Simulation summary

Task: estimate the r2SCAN+D3(BJ) result for Pb substituting for Ga (site 4 of 4) in Ga4SeS3 (C2/m) (1 in 24).
Answer: net spin magnetisation per cell 1 μB and largest on-site spin moment 0.147 μB